First-principles data

OFR2 gives Cd4TeS2Se (Cm, monoclinic) a theoretical energy gap of 0.62 eV.
HISS gives the CuHgInTe3(010) surface (Cm, monoclinic) (6.7 Å thin film) a theoretical direct band gap of 1.672 eV.
HSE06 predicts that GaAl2As3 (P6_3mc, hexagonal) has a theoretical direct band gap of 1.869 eV.
r2SCAN+rVV10 gives the Cr2CoB2(101) surface (P4/mbm, tetragonal) (9.1 Å thin film) a density of states within about 0.2 eV of the Fermi energy of 0.536 states/eV per atom, a spin polarization near the Fermi level of 47.26 % and a largest single-site spin moment (m_max) of 3.083 Bohr magnetons.
LDA gives a thin film exposing the (100) face of IrCu (slab thickness ca. 11 Å, Miller indices {111} in the underlying cubic lattice, Pt substitution at the outermost Cu positions) a vacuum work function of 5.75 eV.
MACE-MPA-0 (machine-learned potential) gives Al6PAs2Sb3 (Cm, monoclinic) an enthalpy of formation of -0.31 eV atom⁻¹.
HSE06 predicts that the Nb5CrMn4(110) surface (P4/mmm, tetragonal) (8.6 Å thin film) has a density of states within about 0.2 eV of the Fermi energy of 0.576 states/eV per atom, a spin polarization near the Fermi level of -26.27 % and a largest single-site spin moment (m_max) of 3.659 Bohr magnetons.
LDA predicts that the NbRu2Fe(110) surface (P4/mmm, tetragonal) (4.4 Å thin film) has a vacuum work function of 4.85 eV.
r2SCAN predicts that Nb_Mo in D019 MoCo3 (1 of 6 replaced) has a substitutional energy of -0.63 eV.
PET-OMAD-S (machine-learned potential) gives K_La (12-fold site) in La2Sn5 (P2/m, monoclinic) (1 of 8 replaced) a substitutional energy of 1.96 eV.
v2-sregTM predicts that Hf_Sc in ScCu2Al3 (P6/mmm, hexagonal) (doped with 25% hafnium) (remark: doubtful: the k-mesh, or the interpolation on it, may be too coarse) has a density of states within about 0.4 eV of the Fermi energy of 0.312 states/eV per atom.
MACE-MPA-0 (machine-learned potential) predicts that Ag substituting for Au (site 2 of 3) in La2Au4Ga3Al (C222) (1 in 12) has a substitutional energy of 0.58 eV.
rVV10 predicts that neutral Mo_Se (site 9 of 10) in Ta3MoVSe10 (R3m, rhombohedral) (45 atoms per supercell, pure elements as reference) has a ΔEf of 3.66 eV.
r2SCAN predicts that neutral V_Hf (site 3 of 3) in Hf5Ru6Sn (Immm, orthorhombic) (24-site supercell) has an average outward displacement of the defect's nearest neighbors of 0.065 Å and a maximum atomic displacement in the host lattice of 0.108 Å.
HSE06 predicts that a sheet of Si2Se (Cmcm) (3 layers) has a theoretical direct band gap of 0.601 eV.
PBEsol gives the (101) surface of Fe3Pt2 (I4/mmm) (7.9 Å film) a density of states within about 0.2 eV of the Fermi energy of 0.867 states/eV per atom, a spin polarization near the Fermi level of -48.82 % and a largest single-site spin moment (m_max) of 3.022 Bohr magnetons.
r2SCAN predicts that the Au4Al(110) surface (I4/m, tetragonal) (10.2 Å thin film) has a surface energy γ of 0.67 J/m^2.
GAM gives the K2GeF6(110) surface (Fm-3m, cubic) (5.8 Å thin film) an IP of 8.44 eV.
PET-OMAD-S (machine-learned potential) predicts that the Hf2Al(100) surface (I4/mcm, tetragonal) (16.9 Å thin film) has a surface energy γ of 2.10 J/m^2.
PBEsol predicts that the MgZn4Se4Te(100) surface (Imm2, orthorhombic) (8.2 Å thin film) has an electron affinity χ of 3.76 eV.
r2SCAN+SOC gives Bi_Ta (next to 2 Mo, 2 Ta and 4 W) in Ta3W3Mo2 (Amm2, orthorhombic) (1 of 12 replaced) a density of states within about 0.4 eV of the Fermi energy of 0.544 states/eV per atom.
HSE06 predicts that P_O (site 4 of 4) in SnAl4O7 (Pmn2_1, orthorhombic) (1 of 28 replaced) has a substitutional energy of 7.17 eV.
HSE06 predicts that neutral Sr_Mg (next to 8 Mg and 2 Pt) in SrMg11Pt (P-1, triclinic) (26-site supercell) has a density of states within about 0.4 eV of the Fermi energy of 0.423 states/eV per atom.
PBEsol predicts that Bi_Sb in Pd2InSb (P-6m2, hexagonal) (1 of 8 replaced) has a density of states within about 0.4 eV of the Fermi energy of 0.470 states/eV per atom.